Computed values

We ran HSE06 ΔSCF on r²SCAN geometries on a metal with a share of the trapped electrons at an O vacancy holding one H (charge -1; with two electrons trapped on metals) in amorphous InGaZnO4 of low density (4.75 g/cm³) (remark: not checked against measurements; a learned potential made the glass; some sites may ionize in a larger cell; some sites aren't minima in HSE06; most sites are probably less stable than at charge +1) and found that its dispersion (1 s.d.) of gallium 2p core-level shifts among the 5 such sites occupied by gallium is 0.45 eV.